Computed values

gaseous WH2F4, name: tetrafluorodihydridotungsten / ωB97X-D3(BJ) / H–W–H angle 64 °